DFT results

| Crystal | Space group | Case | Theory | Remark | Result |
|---|---|---|---|---|---|
| hydroxylated (-111) surface of monoclinic HfO2 with 2.3 terminal OH/nm² and 2.3 bridging OH/nm² | - | band of the O-H stretch of hydrogen-bonded OH bonded to two Hf (the higher in wavenumber of 2 such; one mode per cell) at the reacting site before the step (O)2HfCl2* + H2O → (O)2HfCl(OH)* + HCl (earlier: HfCl4 binds at O-H and loses Cl as HCl, then the grafted group loses Cl as HCl to another O-H), lateral cell size 1.3 nm² | DFT (PBEsol) | not checked against measurements | IR intensity per cell with the field normal to the surface 20 km/mol |
| elementary step CCCHCCHO* + * → CCCHCCO* + H* on Cu(111) | - | - | r2SCAN+rVV10//rev-vdW-DF2 | not checked against measurements | surface reaction energy ΔE, each adsorbate in its own cell 0.55 eV |
| conversion of the ring species cyclo[CCHCHCHCHCH]* to cyclo[CCCHCHCHCH]* with release of H* onto Ir(211) | - | - | optB88-vdW//rev-vdW-DF2 | the same calculation in rev-vdW-DF2 missed its lab check | activation energy from the adsorbed reactant 1.03 eV |
| polar orthorhombic (space group No. 29) ZrO2 co-substituted with Y (6.25% of cation sites) and Ga (6.25% of cation sites) plus compensating O-site vacancies (3.12% of O sites) | - | zero external stress, one Zr28Y2Ga2O62 SQS supercell, one domain, index 1 for the long axis and 3 for the polar axis, pointing along P relative to fluorite | r2SCAN meta-GGA | not checked against measurements; the polar phase is strongly distorted | piezoelectric tensor element e31 -0.12 C m⁻²; piezoelectric tensor element e32 -1.63 C m⁻²; piezoelectric tensor element e15 -0.03 C m⁻²; piezoelectric tensor element e24 0.86 C m⁻² |
| bare TiN(100) | - | reaction BuSH → SH* + C4H9* (BuSH = butanethiol), 1.16 nm² cell, gas at 10 Pa | transition-state theory on optB88-vdW//r2SCAN+rVV10 | r2SCAN+rVV10 missed its lab check on sticking probabilities; with estimated vibrations | log10 k_fwd (k_fwd in s⁻¹, adsorbed reactant) at 250 °C 4.6 |
| Hf5Si3 | P6_3/mcm, no. 193 | - | optB88-vdW//rev-vdW-DF2 | - | ΔHf(298 K), harmonic approximation -0.673 eV/atom |
| stack of α-In2Se3 (fourfold side down), α-In2Se3 (fourfold side down) and α-In2Se3 (fourfold side up) (bottom to top) in AbBcA BaAcB AcBbA stacking | - | atomic planes listed from the bottom, A/B/C for anions and a/b/c for cations | rev-vdW-DF2 with spin-orbit coupling | not checked against measurements; rough, as the gap is nearly or fully closed; a negative gap means that bands overlap | calculated E_gap -0.05 eV |
| zinc-blende GaP | - | Ru_Ga center, total magnetic moment 2 μB for q = -1 and 3 μB for q = -2 | HSE06 hybrid DFT | the spin is unsure | total mass-weighted distortion ΔQ (-1/-2) 1.98 amu^½ Å; maximum ionic displacement between the -1 and -2 charge states 0.12 angstrom |